1. MgTiTa (space group P4/nmm): r²SCAN energy of formation 0.07 eV per atom
2. Sc4SbAs2Se (space group P2/m): r²SCAN energy of formation -1.55 eV per atom
3. BaCuPuO5 (space group C2/c): r²SCAN+U energy of formation -2.31 eV per atom
4. monoclinic Cs₂Cu₃SnF₁₂ (space group P2₁/c, #14): r²SCAN+U energy of formation -2.46 eV per atom
5. orthorhombic SrCa₂Pt₂ (space group Cmc2₁, #36): r²SCAN energy of formation -0.82 eV per atom
6. orthorhombic Ca₃CoAl₄O₁₀ (space group Pca2₁, #29): r²SCAN+U energy of formation -3.15 eV per atom
7. monoclinic ordered RbI₀.₂Cl₀.₈ (space group C2/m, #12): r²SCAN+rVV10 energy of formation -2.15 eV per atom
8. Ba2NAt (space group R-3m): r²SCAN+rVV10 energy of formation -1.20 eV per atom